compound  symmetry  method  calculated band gap Eg [eV]
Pa(SO4)2Br  P-3m1  DFT-HSE06  2.59
TlSrBr₃  P2₁/m  DFT-HSE06  4.40
Ti₆Fe₅Pt  Cmmm  DFT-r2SCAN  0.00
Na4CeNp3S8  R-3m  DFT-HSE06  1.39
CaHgSn  P63/mmc  DFT-HSE06  0.00
BiInGeO5  C2/c  DFT-HSE06  4.02
ordered In₀.₂₅Al₀.₇₅As  P-43m  DFT-HSE06  2.18
KYGe₂Cl₈  P-1  r²SCAN+rVV10  3.80
C₁₀H₁₀Cl₄I₂N₂O₂U  C2/m  DFT-HSE06  3.67
Ba₅Bi₂O₂  P4/mmm  GW (G0W0@r²SCAN)  1.07
Na₂MgS₂  Ibam  DFT-r2SCAN  3.45
Mn₅(HPO₄)₂(PO₄)₂·4H₂O  C2/c  DFT-HSE06  5.03
NbMnFeGe  F-43m  DFT-HSE06  0.00
Tl2HfCl6  Fm-3m  r²SCAN+rVV10  4.31
V₂Mn₃Al  Cmmm  DFT-r2SCAN  0.00
AuAsSe  P1  DFT-HSE06  0.00